Ca4ZnCu5Al2 in Amm2 | DFT-PBEsol | density of states within about 0.4 eV of the Fermi level 0.483 states/eV per atom
Ta5Mo3N8 in Amm2 | rVV10 | density of states within about 0.4 eV of the Fermi level 0.414 states/eV per atom
NbZrSe$_3$Te in Pm, (001) biaxial strain, ε$_∥$ = +3%, ε$_⊥$ = 0 | MS-PBEl | density of states within about 0.4 eV of the Fermi level 0.555 states/eV per atom
Y6Rh2Al5GaGe4 in Amm2 | DFT-r2SCAN | density of states within about 0.4 eV of the Fermi level 0.284 states/eV per atom
Ti$_2$ZrHfAs$_2$ in Cmmm | SCAN | density of states within about 0.4 eV of the Fermi level 0.539 states/eV per atom
Co$_4$Nb$_3$TaP$_4$ in Pm, at p = 6 GPa | DFT-PBEsol | density of states within about 0.4 eV of the Fermi level 0.685 states/eV per atom
Ta2HfGe3C6 in P3m1 | PBEsol+SOC | density of states within about 0.4 eV of the Fermi level 0.298 states/eV per atom
PtNi$_2$IrSc$_2$ in C2/c, under +2.25% shear between [001] and [010] | DFT-PBEsol | density of states within about 0.4 eV of the Fermi level 0.861 states/eV per atom | energy relative to the unstrained cell 1.897 meV/atom | shear stress 1.810 GPa
Nb$_4$Ti$_2$ZrHfGe$_4$ in Amm2, at p = 16 GPa | SCAN | density of states within about 0.4 eV of the Fermi level 0.458 states/eV per atom
CrCs$_4$SiBr$_{12}$ in R-3m | DFT-PBEsol | density of states within about 0.4 eV of the Fermi level 0.792 states/eV per atom | spin polarisation near the Fermi level 28.86 % | largest spin moment on one atom 2.183 μB
In$_2$Fe$_3$Si$_4$ in Cmcm | DFT-r2SCAN | density of states within about 0.4 eV of the Fermi level 0.377 states/eV per atom
In$_3$MgCa$_3$Sr in R-3m, ordered, space group R-3m, 25% unlike pairs | DFT-PBEsol | density of states within about 0.4 eV of the Fermi level 0.540 states/eV per atom | energy relative to the R3m order with 50% unlike pairs 0.813 meV/atom
Zn$_2$PdAgTi$_8$ in I4/mmm | DFT-r2SCAN | density of states within about 0.4 eV of the Fermi level 0.668 states/eV per atom
Sc3Hf2TaIr6 in Cmmm | r²SCAN+rVV10 | density of states within about 0.4 eV of the Fermi level 0.590 states/eV per atom
AlPd$_6$Sb in P4/mmm | DFT-PBEsol (remark: doubtful: it relaxed to a cell whose proportions differ from the given one's by over 8%) | density of states within about 0.4 eV of the Fermi level 0.450 states/eV per atom
BiLa$_2$Te in Cmme | DFT-PBEsol | density of states within about 0.4 eV of the Fermi level 0.524 states/eV per atom | shear modulus (Hill average) 28.26 GPa | Young's modulus (Hill average) 72.78 GPa | highest zone-centre vibration of the computed cell 141.4 cm⁻¹ | energy relative to the I41/amd order 1.919 meV/atom | Poisson's ratio (Hill average) 0.288
Fe$_4$O$_5$ in Cmcm | OFR2 (remark: not the ground state) | density of states within about 0.4 eV of the Fermi level 0.597 states/eV per atom | spin polarisation near the Fermi level -54.06 % | largest spin moment on one atom 3.895 μB
tantalum ditelluride in Pa-3 | DFT (LDA) | density of states within about 0.4 eV of the Fermi level 1.148 states/eV per atom
Hf5TiRh8In2 in P2/m | DFT-r2SCAN | density of states within about 0.4 eV of the Fermi level 0.662 states/eV per atom
Zn$_8$Sc$_3$Hf in P3m1 | DFT-PBEsol | density of states within about 0.4 eV of the Fermi level 0.854 states/eV per atom
weberite-type Ag$_2$Te$_2$O$_7$, (001)-plane biaxial strain: -1.5% | DFT-r2SCAN (remark: doubtful: the average over energy may be far from the value at the Fermi level itself, and can even change the other way) | density of states within about 0.4 eV of the Fermi level 0.257 states/eV per atom
Li$_2$Pt$_2$La$_4$In$_7$Mg in P1 | BEEF-vdW | density of states within about 0.4 eV of the Fermi level 0.656 states/eV per atom
GaCo$_9$Sc$_2$ in P4/mmm | DFT-r2SCAN | density of states within about 0.4 eV of the Fermi level 0.691 states/eV per atom | spin polarisation near the Fermi level -76.19 % | largest spin moment on one atom 1.614 μB
Sn$_3$In$_5$AuAg$_3$ in Cm | DFT-r2SCAN | density of states within about 0.4 eV of the Fermi level 0.348 states/eV per atom